Simulation summary

The (110) surface of Nb4Ru in C2/m (12.7 Å film) was studied in HSE03+SOC, where its electronic DOS in a window of about ±0.2 eV centered on the Fermi energy equals 0.831 states/eV per atom. Within DFT-HSE06, the (110) surface plane of Al1 Mo1 Ru1 in I4mm, no. 107 (slab thickness = 6.2 Å) is found to have an electronic DOS in a window of about ±0.2 eV centered on the Fermi energy of 0.487 states/eV per atom. The (10-10) surface plane of Ag3 Pt2 Sc3 in P-62m, no. 189 (slab thickness = 18.8 Å) was studied in SG4, where its electronic DOS in a window of about ±0.2 eV centered on the Fermi energy equals 0.687 states/eV per atom. The (100) surface of LaPtGa3 in I4mm (4.3 Å film) was studied in HISS, where its electronic DOS in a window of about ±0.2 eV centered on the Fermi energy equals 0.669 states/eV per atom. Within WC, the (001) surface of PdAgF4 in P21/c (5.6 Å film) (remark: doubtful: a missing or small moment may come from starting with too little spin, or none) is found to have an electronic DOS in a window of about ±0.2 eV centered on the Fermi energy of 1.048 states/eV per atom. In3 Ti1 Zr4 in I4/mmm, no. 139 was studied in LDA (VWN), where its electronic DOS in a window of about ±0.2 eV centered on the Fermi energy equals 0.985 states/eV per atom. Within MVS, the (110) surface of ScAg4 in I4/m (4.6 Å film) (remark: doubtful) is found to have an electronic DOS in a window of about ±0.2 eV centered on the Fermi energy of 0.636 states/eV per atom. The (110) surface plane of Al1 Cr1 in Imma, no. 74 (slab thickness = 6.1 Å) was studied in DFT-PBEsol (remark: doubtful), where its electronic DOS in a window of about ±0.2 eV centered on the Fermi energy equals 0.651 states/eV per atom, its spin polarisation of the electronic states near the Fermi level equals 1.63 % and its maximum atom-resolved spin moment equals 2.091 Bohr magnetons. The (0001) surface plane of Cr1 Mg1 O3 in R-3, no. 148 (slab thickness = 9.1 Å) was studied in DFT-r2SCAN, where its electronic DOS in a window of about ±0.2 eV centered on the Fermi energy equals 0.309 states/eV per atom, its spin polarisation of the electronic states near the Fermi level equals 100 % and its maximum atom-resolved spin moment equals 2.223 Bohr magnetons. The (100) surface plane of In1 Pd2 Si1 Sr1 in P4/nmm, no. 129 (slab thickness = 4.3 Å) was studied in DFT-r2SCAN (remark: doubtful), where its electronic DOS in a window of about ±0.2 eV centered on the Fermi energy equals 0.362 states/eV per atom. A (11-20) film of Pt2Ag (about 12 Å thick ({110} on the underlying cubic axes)) was studied in DFT-HSE06, where its electronic DOS in a window of about ±0.2 eV centered on the Fermi energy equals 0.708 states/eV per atom. Within DFT-PBEsol, Pd4AuSn in C2/m is found to have an electronic DOS in a window of about ±0.2 eV centered on the Fermi energy of 0.425 states/eV per atom, a Hill-averaged shear modulus G_H of 48.27 GPa, a Young's modulus (Voigt–Reuss–Hill average) of 133.0 GPa, a VRH Poisson's ratio of 0.378, a v_L (polycrystal) of 4.338 km s⁻¹ and a v_t (polycrystal) of 1.923 km s⁻¹.